Computed values

Crystal	System	Theory	Remark	Enthalpy of reaction at 298 K [eV]
reaction Co(iPr-amd)2(g) + 4 SiH2Cl2(g) → CoSi2(s) + 2 SiHCl3(g) + 4 CH3CCH(g) + 2 CH3CN(g) + 8 H2(g) + N2(g) + 2 HCl(g)	iPr-amd: N,N'-diisopropylacetamidinate	ωB97M(2) with measured sublimation enthalpies and rev-vdW-DF2's formation energy of the solid	the same calculation in ωB97M-V missed its lab check	10.71
reaction Ru(acac)3(g) + 2 AlH(CH3)2(g) → RuAl(s) + AlH2(acac)(g) + 2 CHCCCH(g) + 4 CO(g) + 7 H2(g) + 2 CH4(g)	acac: acetylacetonate	ωB97M(2) with measured sublimation enthalpies and rev-vdW-DF2's formation energy of the solid	the same calculation in ωB97M-V missed its lab check	8.46